Calculated properties

| formula | space group | system | method | shortest I-Rh distance [Å] | shortest I-Si distance [Å] | distance of I from the nearest ideal Rh site (a vacated one) [Å] | distance of I from the nearest vacated Si site [Å] |
|---|---|---|---|---|---|---|---|
| rhodium monosilicide (RhSi) | #62 | interstitial I (I_{i}) diffusion, ground state I on a Si site with the Si kicked out, highest saddle point for migration along [010], I coordinated by 5 Rh and 4 Si, host Rh and Si displaced from lattice sites | r²SCAN | 2.41 | 2.70 | 1.28 | 1.4 |